## Mg₂YAu in F4̄3m, neutral antisite magnesium on the yttrium sublattice (Mg_Y), 32-atom host supercell
GGA-PBEsol results
near-Fermi-level density of states (DOS, window half-width ≈ 0.4 eV): 0.513 states/eV per atom